First-principles data

- hexagonal Ba₃LaIr₂O₉ [P6₃/mmc, hexagonal]: r²SCAN Curie temperature 38 K, MFA critical temperature Tc 53 K, paramagnetic Curie–Weiss temperature 53 K, spin-wave bandwidth 90 meV